First-principles data

Task: estimate the ωB97M-V/SMD//B3LYP-D4 with no outer waters result for the [In(C4H5NO4)(H2O)4]⁺ cation in water (capped trigonal prismatic, singlet, ligand bound by 1 amine N and 2 carboxyl O; ligand, in any protonation state: iminodiacetate).
Answer: lowest Wiberg bond index (WBI) among the In–carboxyl O bonds 0.36, WBI_max for In–O(carboxyl) 0.37, Wiberg index of the indium–amine nitrogen bond 0.31, minimum indium–water Wiberg bond index 0.26 and maximum In–OH₂ Wiberg bond index 0.28

Task: estimate the ωB97M-V/SMD//B3LYP-D4 with no outer waters result for the aqueous [In(C10H12N2O8)(H2O)2]⁻ ion (dodecahedral, singlet, ligand bound by 2 amine N and 4 carboxyl O; ligand, in any protonation state: ethylenediaminetetraacetate).
Answer: lowest Wiberg bond index (WBI) among the In–carboxyl O bonds 0.32, WBI_max for In–O(carboxyl) 0.35, Wiberg index of the indium–amine nitrogen bond 0.22 and Wiberg bond index for In–O(aqua) 0.19

Q: What does ωB97M-V/SMD//B3LYP-D4 with no outer waters give for the [In(C6H6O7)(H2O)4]⁺ cation in water (pentagonal bipyramidal, singlet, ligand bound by 1 alcohol OH and 2 carboxyl O, protonated at carboxyl O and coordinated alcohol O; ligand, in any protonation state: citrate)?
A: The lowest Wiberg bond index (WBI) among the In–carboxyl O bonds is 0.35, the WBI_max for In–O(carboxyl) is 0.41, the Wiberg bond order from In to the ligand's alcohol OH is 0.21, the minimum indium–water Wiberg bond index is 0.26 and the maximum In–OH₂ Wiberg bond index is 0.31.

Q: What does ωB97M-V/SMD//B3LYP-D4 with no outer waters give for the aqueous [In(C3H2O4)2(H2O)2]⁻ ion (octahedral, singlet, ligand bound by 4 carboxyl O; ligand, in any protonation state: malonate) (remark: a structure keeps a stray imaginary mode)?
A: The lowest Wiberg bond index (WBI) among the In–carboxyl O bonds is 0.38, the WBI_max for In–O(carboxyl) is 0.39 and the Wiberg bond index for In–O(aqua) is 0.27.